Q: What does r²SCAN give for the (010) Sc2Os surface (space group Pnma)?
A: The work function φ is 3.28 eV.

Q: What does r2SCAN, against HSE06's band edges give for an As atom occupying a Se lattice site (As_Se) in antifluorite dipotassium selenide?
A: The donor energy level below the bottom of the conduction band is 2.36 eV, the EA − EV is 2.20 eV and the depth of the deepest CTL from the closest band edge is 0.80 eV.

Task: estimate the r2SCAN+rVV10 result for CsAuSn15Te15 (space group P1).
Answer: modulus of rigidity 17 GPa and elastic modulus 44 GPa

Q: What does r2SCAN+rVV10 give for Zn3SiP2Br4 (space group P-4m2)?
A: The computed VBM–CBM gap is 1.23 eV.

Task: estimate the r²SCAN result for CaSn(PO4)2 (space group C2/m).
Answer: net magnetic moment μ 0.00 Bohr magnetons per atom

Q: What does r²SCAN give for NiCuZn2 (space group Fm-3m)?
A: The formation energy from the elements is -0.17 eV/atom.

Task: estimate the r²SCAN result for Co2Ni8Pt5 (space group C2/m).
Answer: modulus of rigidity 88 GPa and elastic modulus 231 GPa

Q: What does r2SCAN0 give for PbZn6Pd7F42 (space group P1)?
A: The ρ is 5.14 g cm⁻³ and the formation energy ΔEcp relative to the most competing phases is 1 meV atom⁻¹.

Q: What does r2SCAN, against HSE06's band edges give for a P atom occupying a S lattice site (P_S) in DyAuS2 (space group R-3m) (remark: 4f levels left out)?
A: The dopant acceptor ionization energy EA − EV is 1.01 eV and the depth of the deepest CTL from the closest band edge is 1.01 eV.

Q: What does r2SCAN+rVV10 give for VSbS3 (space group R-3) (remark: the magnetic order is undecided)?
A: The net magnetic moment μ is 0.40 Bohr magnetons per atom.

Q: What does r2SCAN+rVV10 give for Bi2In13Se21 (space group P-3)?
A: The particle elongation (Gibbs–Wulff construction) is 1, the Wulff shape flatness is 2.96, the surface area fraction of the dominant form on the equilibrium crystal shape is 58 %, the average surface energy γ_avg of the Wulff particle is 0.31 J m⁻², the E_f of a 5 nm nanoparticle is -0.548 eV/atom and the Wulff crystal sphericity is 0.75.

Task: estimate the r²SCAN result for V6CN (space group Pnn2).
Answer: ρ 5.99 g cm⁻³, cohesive energy per atom 5.60 eV/atom and total density of states (TDOS) at EF 0.668 per eV per atom

Task: estimate the r²SCAN result for Zr2Ti2C3As (space group P63/mmc) (rich: C).
Answer: surface energy of the most stable facet and termination in the C-rich limit 1.92 J m⁻² and electron work function for the energetically most favorable surface orientation and termination in the carbon-rich limit 4.13 eV

Task: estimate the r²SCAN result for Nb2MoBC2 (space group Cmcm).
Answer: volume per atom 11.0 Å³ per atom

Q: What does r²SCAN give for YCu2ScS4 (space group Pm)?
A: The ε∞ (r2SCAN) is 8.50.

Q: What does r²SCAN give for the (311) PtSi2 surface (space group Cmce)?
A: The surface energy is 0.79 J m⁻².

Q: What does r²SCAN give for the (10-12) Zr2Mo3C5 surface (space group P-6m2)?
A: The surface energy is 2.61 J m⁻².

Task: estimate the r²SCAN result for Sr2Nb7O10 (space group I4/mmm).
Answer: average surface energy γ_avg of the Wulff particle 1.20 J m⁻², surface area fraction of the dominant form on the equilibrium crystal shape 53 %, Wulff shape flatness 1.47, particle elongation (Gibbs–Wulff construction) 1 and E_f of a 5 nm nanoparticle -2.399 eV/atom

Task: estimate the r²SCAN result for WRh (space group Pmma).
Answer: vF (rms) 6.05 10⁵ m/s, plasma energy along the a direction 6.45 eV, plasma frequency along the b axis 7.41 eV and plasma frequency along the c axis 6.29 eV

Task: estimate the r²SCAN result for CdBeF4 (space group I41/amd).
Answer: net magnetic moment μ 0.00 Bohr magnetons per atom

Task: estimate the r²SCAN result for RuIrSiP (space group P21/c).
Answer: net magnetic moment μ 0.00 Bohr magnetons per atom

Q: What does r²SCAN give for cadmium germanium nitride (space group I-42d)?
A: The computed VBM–CBM gap is 1.18 eV.

Q: What does r2SCAN+rVV10 give for Cd30TiSe32 (space group P-43m)?
A: The ρ is 5.54 g cm⁻³, the formation energy ΔEcp relative to the most competing phases is 39 meV atom⁻¹ and the cohesive energy per atom is 2.80 eV/atom.

Q: What does r2SCAN+rVV10 give for Zr5TiMo12O47Se (space group Cm)?
A: The ρ is 4.04 g cm⁻³ and the cohesive energy per atom is 6.16 eV/atom.

Q: What does r²SCAN give for Y4PdGa12 (space group Im-3m)?
A: The ρ is 6.83 g cm⁻³, the formation energy ΔEcp relative to the most competing phases is -2 meV atom⁻¹, the cohesive energy per atom is 3.86 eV/atom and the total density of states (TDOS) at EF is 0.19 per eV per atom.

Task: estimate the r²SCAN result for a (101) slab of K2(NO2)(NO3) (space group P-1).
Answer: IP 5.13 eV

Q: What does r²SCAN give for the (031) Ni3GaSi5 surface (space group Imm2) (spin-unpolarized)?
A: The surface energy is 1.27 J m⁻².

Task: estimate the r2SCAN+rVV10 result for the (10-13) Lu2ZrN2 surface (space group P-3m1).
Answer: work function φ 2.91 eV

Task: estimate the r²SCAN result for CaY2O4 (space group Pnma) (elements: metals).
Answer: formation energy of the most stable exchange antisite pair 0.39 eV

Task: estimate the r2SCAN+rVV10 result for WTe2 (space group C2/m).
Answer: modulus of rigidity 23 GPa and elastic modulus 58 GPa
In the lab, WTe2 (Pmn21) shows a Young's modulus of 149.1 GPa (monolayer).

Q: What does r2SCAN+rVV10 give for hafnium diantimonide (space group C2/m)?
A: The modulus of rigidity is 39 GPa and the elastic modulus is 102 GPa.

Task: estimate the r2SCAN+U result for K3WO5 (space group Cmc21) (remark: the magnetic order is undecided).
Answer: largest atomic magnetic moment 0.94 Bohr magnetons, magnetization 0.06 T and min(E_non-FM) − EFM 0.0 meV per magnetic atom